Calculated properties

r2SCAN predicts that Na2Pb(CO3)2 (R-3) has a 2p orbital population per O atom (occupied states) of 4.8 and an occupied O 2p band center relative to the valence band maximum of -3.19 eV.